When a surface Al atom (bonded to 5 O, and to N of the adsorbate; 1.9 Å below the adsorbate-free surface's top heavy atom) beside intact adsorbed 1,2,4-triazole on amorphous Al2O3 with 7.2 OH per nm² (coverage 0.90 per nm²) is calculated with r2SCAN ΔSCF on r2SCAN+rVV10 geometries (remark: one small patch, and a learned potential made the glass; the surface is metastable, as it has a lower form; its calibration, in a metal, may not carry over), the BE(Al 2p3/2) relative to E_vac of the surface prior to adsorption (single-line experimental calibration) is 79.70 eV.